DFT results

crystal; symmetry; case; functional; remark; formation energy for E_F in the middle of the band gap [eV]
K4 Na2 O15 Si6; C2/c; barium-on-potassium substitution (BaK), Wyckoff position 8f (0.06, 0.13, 0.17), at the chemical potential limit most favorable to the defect; r²SCAN with HSE06 band edges; further charges may be stable; -0.78
K₃Ge(OH)S₃·H₂O; P1̄; sulfur-on-oxygen antisite (SO), 2i site at (0.4, 0.0, 0.29), in equilibrium with the host's decomposition products; r²SCAN with HSE06 band edges; further charges may be stable; 0.83
scheelite-type hafnium germanate; -; aluminum-on-germanium substitution (AlGe), Δμ at the growth limit of lowest defect ΔH_f; r²SCAN with HSE06 band edges; -; -0.09
Mg2SiO4; Fd-3m; interstitial Si, in the growth that favours it most; r²SCAN with HSE06 band edges; further charges may be stable; 5.09
HfTiO4; P-1; Hf on Ti's site, in the growth that favours it most; r²SCAN with HSE06 band edges; further charges may be stable; 0.37
Y4GeO8; Pnma; Sb on Ge's site, in the growth that favours it most; r²SCAN with HSE06 band edges; -; 1.79
Ge8Se7S; P-1; Gd on Ge's site, site 2i at 0.33 0.73 0.63, in the growth that favours it most; r²SCAN+rVV10 with HSE06 band edges; further charges may be stable; 1.36
indium gallium zinc oxide; R3m; fluorine-on-oxygen substitution (FO), 3a site (0, 0, 0.36), most favorable growth conditions for the defect; r²SCAN with HSE06 band edges; further charges may be stable; -1.25
O5 Ta1 V1; P2₁/c; molybdenum-on-vanadium substitution (Mo_{V}), crystallographic site 4e at (0.35, 0.24, 0.91), synthesis conditions most favoring the defect; r²SCAN with HSE06 band edges; further charges may be stable; -1.11
Al1 La3 O6; Cmc2₁; iron-on-aluminum substitution (FeAl), Δμ at the growth limit of lowest defect ΔH_f; r²SCAN with HSE06 band edges; "further charges may be stable; Its formation energy is below zero at every Fermi level, so either the crystal takes up this defect in bulk, or a competing phase that would limit it isn't listed"; -0.19
O8 P2 W1; C2/m; molybdenum-on-tungsten substitution (MoW), Δμ at the growth limit of lowest defect ΔH_f; r²SCAN+rVV10 with HSE06 band edges; further charges may be stable; 0.05
Tb3WO6(BO3); P63; W vacancy, in the growth that favours it most; r²SCAN with HSE06 band edges; further charges may be stable; 6.47